Computed values

RuFe3C4 in #146 ((11-20) in-plane biaxial strain of -2.25%) was studied in GLLB-SC (remark: doubtful: the k-points may have missed a band edge, or a crossing of bands), where its orientationally averaged effective hole mass (harmonic average) equals 2.203 m₀.
Within GLLB-SC, 3R-copper indium oxide is found to have an orientationally averaged effective hole mass (harmonic average) of 2.873 m₀.
Within PBEsol, monoclinic HfO2 in P21/c (+1.2% biaxial strain in the (001) plane) (remark: doubtful) is found to have an orientationally averaged effective hole mass (harmonic average) of 2.479 m₀.
HFeO2 in P-1 was studied in LDA, where its orientationally averaged effective hole mass (harmonic average) equals 1.239 m₀ and its largest atomic spin magnetic moment equals 3.841 μ_B. Experimentally, HFeO2 (α (goethite), Pnma) has an ordered moment of 4 μB (for Fe).
HfZrTi2O8 in C222 was studied in PW91 (remark: doubtful), where its orientationally averaged effective hole mass (harmonic average) equals 2.674 m₀.
In4GaAlN6 in P3m1 (+2% uniaxial strain along [11-20], other dimensions held) was studied in LDA (remark: doubtful: the gap is so narrow that the bands may be inverted), where its orientationally averaged effective hole mass (harmonic average) equals 0.143 m₀.
Within PBE+U, CaPbZr2O6 in #25 (remark: doubtful) is found to have an orientationally averaged effective hole mass (harmonic average) of 2.442 m₀.
HfZr3Se8 in P1 was studied in r²SCAN, where its orientationally averaged effective hole mass (harmonic average) equals 0.366 m₀.